DFT results

Formula & Space group & Case & Theory & Remark & E_surf [J/m2] \\
\hline
OsSn intermetallic & No. 198 & (100) surface plane & DFT (r2SCAN) & may be polar & 1.05 \\
Ti5O (titanium oxide) & No. 15 & (21-1) surface plane & DFT (r2SCAN) & - & 2.29 \\
(221)-oriented Cu2ZnSiSeS3 surface & No. 8 & - & DFT (r2SCAN) & - & 0.55 \\
(11-20)-oriented Cd4Te3S surface & No. 160 & - & DFT (r2SCAN) & - & 0.24 \\
(001)-oriented Hf3SiO8 surface & No. 5 & - & DFT (r2SCAN) & - & 1.43 \\
Li3AlH6 & R-3 & (14-50) surface & r2SCAN+rVV10 & - & 0.58 \\
Y5ZnTe4 (yttrium zinc telluride) & No. 87 & (310) surface plane & DFT (r2SCAN) & - & 0.55 \\
ZnInAlTe4 & I-4 & (101) surface & DFT (r2SCAN) & may be polar & 0.35 \\
YRh2Si (yttrium rhodium silicide) & No. 225 & (331) surface plane & DFT (r2SCAN) & perhaps lowered by a distortion & 0.86 \\
Sr6ScAl(BO3)6 & R-3 & (31-42) surface & DFT (r2SCAN) & - & 1.23 \\
RbTl2Sn2 intermetallic & No. 139 & (101) surface plane & r2SCAN+rVV10 & - & 0.48 \\
BaRh2Si9 (barium rhodium silicide) & No. 15 & (130) surface plane & DFT (r2SCAN) & - & 1.22 \\
Cu2TiTe3 & C2/m & (40-1) surface & r2SCAN+rVV10 & - & 0.39 \\
Ba3CrS5 (barium chromium sulfide) & No. 193 & (10-10) surface plane & DFT (r2SCAN) & - & 0.46 \\
Co2FeO4 & Imma & (110) surface & DFT (r2SCAN) & - & 1.31 \\
(101)-oriented Mn2CrSbO6 surface & No. 14 & - & DFT (r2SCAN) & - & 0.96 \\